With MACE-MPA-0 (machine-learned potential), we obtain for neutral antisite Fe on the Mn sublattice in HfZrMnFe (F-43m, No. 216) (32-atom simulation cell, with respect to the elemental phases) a formation energy E_f of -0.3 eV.
Calculations on a neutral O interstitial defect in TaPt2S3Se3 (P3m1, No. 156) (36-atom simulation cell, with respect to the elemental phases) with optB88-vdW (remark: doubtful: it includes the strain energy of another functional's geometry) yield a formation energy E_f of -1.2 eV.
With OFR2, we obtain for a neutral Al-on-Cu antisite in LiCuAl2Se4 (I-4) (64-atom cell, from the pure elements) (remark: doubtful: it includes the strain energy of another functional's geometry) a formation energy E_f of 2.1 eV.
With optB88-vdW, we obtain for a neutral vacant S site (6-fold site) in Sb2STe2 (Cm, No. 8) (30-atom simulation cell, with respect to the elemental phases) (remark: doubtful: it includes the strain energy of another functional's geometry) a formation energy E_f of 2.2 eV.
Calculations on a neutral vacant Co site (next to 9 Co and 5 Fe) in FeCo3 (P4/nmm, No. 129) (iron-rich, 32 atoms/cell) with r²SCAN yield a formation energy E_f of 1.8 eV.
Calculations on a neutral vacant Ga site in Mg3PdGa2Al3 (P31m, No. 157) (27-atom simulation cell, with respect to the elemental phases) with WC (remark: doubtful: it includes the strain energy of another functional's geometry) yield a formation energy E_f of 1.3 eV.
With optB88-vdW, we obtain for a neutral vacant Te site in Pt2S2SeTe (P2/m, No. 10) (24-atom simulation cell, with respect to the elemental phases) (remark: doubtful: it includes the strain energy of another functional's geometry) a formation energy E_f of 0.9 eV.
Calculations on a neutral N vacancy (site 1 of 3) in Sc2C3N6 (C2/m) (33-atom cell, from the pure elements) with optB88-vdW (remark: doubtful: it includes the strain energy of another functional's geometry) yield a formation energy E_f of 2.6 eV.
With r²SCAN, we obtain for a neutral vacant Ni site in Co2Pt3Ni (P-3, No. 147) (36-atom simulation cell, with respect to the elemental phases) (remark: doubtful: it includes the strain energy of another functional's geometry) a formation energy E_f of 1.2 eV.
With HSE06, we obtain for a neutral vacant P site (site 1 of 4) in PbP2O6 (P2_1/c, No. 14) (72-atom simulation cell, with respect to the elemental phases) a formation energy E_f of 10.9 eV.
Calculations on a neutral vacant Se site (3-fold site) in Cr4GeSe8 (F-43m, No. 216) (26-atom simulation cell, with respect to the elemental phases) with r²SCAN yield a formation energy E_f of 2.0 eV.
Calculations on a neutral vacant Sn site (9-fold site) in LaIr6Sn4 (P-6m2, No. 187) (33-atom simulation cell, with respect to the elemental phases) with HSE06 (remark: doubtful: it includes the strain energy of another functional's geometry) yield a formation energy E_f of 2.9 eV.